Simulation summary

(20$\bar{1}$) monoclinic Dy$_2$O$_3$ surface [C2/m]
functional: r2SCAN meta-GGA
surface formation energy: 0.9 J/m^2

Li$_4$PdH$_5$ [I4/m]
functional: r2SCAN meta-GGA
V/N: 8 Å³ per atom

BaY$_2$ReIrH$_{12}$ [R3m]
functional: r2SCAN meta-GGA
V/N: 11 Å³ per atom

SrRh$_2$Si$_2$ [I4/mmm]
functional: r2SCAN meta-GGA
E$_f$: -1.0 eV atom⁻¹

V$_3$Os$_5$CuGe [R3m], element: Ge
functional: r2SCAN, harmonic
lowest optical phonon frequency ω$_{opt}$(Γ) in r2SCAN (< 0 if imaginary): 94 1/cm
r2SCAN maximum zone-center phonon frequency without the nonanalytic correction: 294 1/cm
minimum r2SCAN phonon frequency at cell-doubling zone-boundary points (negative if imaginary): 48 1/cm
max. imag. phonon freq. (r2SCAN, listed as negative, 0 if none): 0 1/cm
upper limit of the r2SCAN phonon spectrum: 340 1/cm
avg. phonon freq. (DFT, r2SCAN): 181 1/cm

Co$_2$Al$_4$O$_9$ [P$\bar{3}$]
functional: G0W0@r2SCAN
computed minimum direct band gap (G0W0+SOC): 2.51 eV
computed difference between the direct and fundamental band gaps (G0W0+SOC): 0.01 eV

CsGaP$_2$ [P2$_1$]
functional: r2SCAN meta-GGA
crystallographic density D$_x$: 3.94 g/cc
cohesive energy E$_c$: 3.14 eV atom⁻¹

CdSc$_2$O$_4$ [Pnma]
functional: an independent-particle absorption spectrum (r2SCAN, shifted to HSE06's gap)
birefringence at 589 nm (if below the direct band gap): 0.057
refractive index n at 589 nm (below the direct band gap): 2.14
computed absorption onset relative to the band gap: 0.19 eV
birefringence at a wavelength of 589 nm: 0.057
refractive index n (λ = 589 nm): 2.14

Na$_4$Ca$_4$Mn$_8$Sn$_3$Sb$_5$ [Pmm2]
functional: r2SCAN meta-GGA
crystallographic density D$_x$: 4.64 g/cc
energy above the convex hull of competing phases: 23 meV atom⁻¹
cohesive energy E$_c$: 3.08 eV atom⁻¹
electronic DOS g(E$_F$): 0.34 per eV per atom

(0001) NaC$_6$ surface [R$\bar{3}$m]
functional: r2SCAN meta-GGA
surface formation energy: 0.1 J/m^2

zinc-blende BeS [F$\bar{4}$3m]
functional: a fit to the RPA's screening (on r2SCAN's bands)
screening parameter: 1.33 Å⁻¹

Ca(OF$_2$)$_2$(PF$_6$)$_2$ [P$\bar{1}$]
functional: r2SCAN+rVV10
E$_f$: -2.2 eV atom⁻¹

Hf2Co2SnTe [P-4m2], temperature: 300
functional: r2SCAN+rVV10
c-axis lattice thermal conductivity at room temperature from the Boltzmann transport equation with r2SCAN: 18.23 W/mK

HfMn$_3$Co$_4$ [P4/mmm]
functional: r2SCAN meta-GGA
crystallographic density D$_x$: 9.55 g/cc
energy above the convex hull of competing phases: 44 meV atom⁻¹
cohesive energy E$_c$: 4.59 eV atom⁻¹
electronic DOS g(E$_F$): 0.58 per eV per atom

CsGaP [Immm]
functional: r2SCAN meta-GGA
G-modulus: 6 GPa
E: 16 GPa

HfCl$_2$ [P6$_3$/mmc]
functional: HSE06 hybrid DFT
computed band gap: 1.4 eV